First-principles data

DD-RSH-CAM run on zincblende GeSi (F-43m, cubic), Ir incorporated on the Si sublattice (Ir_Si) finished: minimum Ir–Ge interatomic distance in charge state +1 = 2.40 Å, Ir displacement from the ideal lattice site, charge state +1 = 0.08 Å, minimum Ir–Ge interatomic distance in charge state -1 = 2.33 Å, Ir displacement from the ideal lattice site, charge state -1 = 0.28 Å